DFT results

At the DD-PBE0 on HSE06 geometries level, the (C_Si–Ti_Si) defect complex in beta-Si3N4 (charge -3, spin 1/2, about C1 symmetry, nucleus: Ti with 4 N at 1.91 to 2.07 Å, part of the defect and with the most spin) (remark: transition-metal guests' couplings missed their lab check; the orbital term is left out, and may be large) shows an axial ⁴⁷Ti hyperfine coupling b (A∥ = a + 2b) of 15.6 MHz.
According to HSE06, the (Ti_Si–F_i) defect complex in 4H-SiC (4H polytype, charge 0, spin 1/2, on the quasi-cubic site of Si, about Cs symmetry, nucleus: Ti with 1 F at 1.87 Å, 4 C at 1.99 to 2.20 Å and 3 Si at 2.53 to 2.58 Å, part of the defect and with the most spin) (remark: transition-metal guests' couplings missed their lab check; this charge is never the stable one; the orbital term is left out, and may be large) has an axial ⁴⁷Ti hyperfine coupling b (A∥ = a + 2b) of 11.3 MHz.
At the DD-PBE0 on HSE06 geometries level, the (C_O–Ti_Zr) defect complex in monoclinic ZrO2 (charge -1, spin 1/2, on the O site with 4 Zr at a mean 2.21 Å, about C1 symmetry, nucleus: Ti with 6 O at 1.91 to 2.42 Å and 1 C at 1.99 Å, part of the defect, 1.99 Å from the atom with the most spin) (remark: transition-metal guests' couplings missed their lab check; this charge is never the stable one; the orbital term is left out, and may be large) shows an axial ⁴⁷Ti hyperfine coupling b (A∥ = a + 2b) of -0.58 MHz.
According to PBEsol on HSE06 geometries, the (Mg_Ti–V_O) defect complex in rutile (TiO2) (charge -1, spin 1/2, about C1 symmetry, nucleus: Ti with 6 O at 1.91 to 2.03 Å, 3.53 Å from the atom with the most spin, mean of 2 alike) (remark: hardly checked against measurements for such a metal; the orbital term is left out, and may be large) has an axial ⁴⁷Ti hyperfine coupling b (A∥ = a + 2b) of -0.32 MHz.